Calculated properties

At the DFT (r2SCAN) level, Ga2NaF7 (space group C2, no. 5) shows a formation energy of -2.94 eV/atom.
At the DFT (r2SCAN) level, Gd2Ni4GaP3 (space group P4mm) shows a formation energy of -0.97 eV/atom.
At the hybrid DFT (HSE06) level, GaScN2 (space group Pmc2_1, no. 26) shows a formation energy of -1.12 eV/atom.
At the DFT-PBE level, CsCl-type IrLu shows a formation energy of -0.89 eV/atom. As measured, it has a formation enthalpy of -171 kJ/mol (298 K, high temperature calorimetry).
At the BEEF-vdW level, Al3BO6 (space group Pnma, no. 62) shows a formation energy of -2.86 eV/atom.
At the DFT (r2SCAN) level, Li2Ni2O3 (space group Pmmm) shows a formation energy of -1.43 eV/atom.
At the DFT (r2SCAN) level, TiGeSb (space group P4/nmm) shows a formation energy of -0.45 eV/atom.
According to DFT-PBE, Rh2BaGe2 (space group I4/mmm, no. 139) has a formation energy of -0.75 eV/atom.
At the DFT (LDA) level, RbPbF3 (space group R3c) shows a formation energy of -2.64 eV/atom.
According to DFT (r2SCAN), SnMn3C (space group Pm-3m, no. 221) has a formation energy of -0.09 eV/atom.
According to DFT (r2SCAN), CuZnS2 (space group P-3m1) has a formation energy of -0.63 eV/atom.
At the BEEF-vdW level, Al8Co7 (space group P4/m, no. 83) shows a formation energy of -0.53 eV/atom.
According to r2SCAN+rVV10, CuBa (space group R-3m, no. 166) has a formation energy of -0.02 eV/atom.
According to r2SCAN+U, Mn2PbO6 (space group P-31m, no. 162) has a formation energy of -1.61 eV/atom.
According to r2SCAN+rVV10, Zn3BN3 (space group P6_3/mmc, no. 194) has a formation energy of -0.37 eV/atom.
At the DFT (r2SCAN) level, SrTa2O6 (space group R32) shows a formation energy of -3.24 eV/atom.
At the r2SCAN+rVV10 level, Nb2NiSe6 (space group P-3m1, no. 164) shows a formation energy of -0.78 eV/atom.
According to DFT (r2SCAN), NpGe3 (space group Pm-3m, no. 221) has a formation energy of -0.35 eV/atom.
According to DFT (r2SCAN), Pd8B (space group Pmmm, no. 47) has a formation energy of -0.11 eV/atom.
At the DFT-PBE level, Sn2Au3BaCs2 (space group R-3m, no. 166) (ISPIN = 1) shows a formation energy of -0.41 eV/atom.
According to DFT (LDA), BaRaO2 (space group P-3m1, no. 164) has a formation energy of -2.70 eV/atom.
At the DFT (r2SCAN) level, Al5Pt3NiDy (space group Cm, no. 8) shows a formation energy of -0.90 eV/atom.
At the DFT (r2SCAN) level, RuCaP (space group P4/nmm, no. 129) shows a formation energy of -0.92 eV/atom.
At the DFT (r2SCAN) level, Al3ErC3 (space group P6_3/mmc, no. 194) shows a formation energy of -0.47 eV/atom.
At the DFT (r2SCAN) level, α-Pd3Nb shows a formation energy of -0.44 eV/atom.
According to DFT (r2SCAN), InPt (space group P6/mmm, no. 191) has a formation energy of -0.61 eV/atom.
According to DFT (r2SCAN), GaAgCa2 (space group Amm2, no. 38) has a formation energy of -0.38 eV/atom.
At the DFT (r2SCAN) level, Al2Ca3As4 (space group C2/c, no. 15) shows a formation energy of -1.15 eV/atom.
At the DFT (r2SCAN) level, Ru2WTiP2 (space group P2_1/m, no. 11) shows a formation energy of -0.74 eV/atom.
According to DFT (r2SCAN), ZnCuNi3Sr (space group P-6m2, no. 187) has a formation energy of -0.10 eV/atom.
At the DFT (r2SCAN) level, Na4CO4 (space group C2/c, no. 15) shows a formation energy of -1.62 eV/atom.
At the r2SCAN+rVV10 level, artroeite (PbAlO2H2F3) shows a formation energy of -2.47 eV/atom.